First-principles data

We ran r2SCAN-D4//ωB97X-D3(BJ) on the gas-phase dissociation CoCp(PMe3) → Co(PMe3) + Cp (remark: not checked against measurements; a ground state's spin is unsure) and found that its bond strength (BDE, 0 K) is 3.99 eV.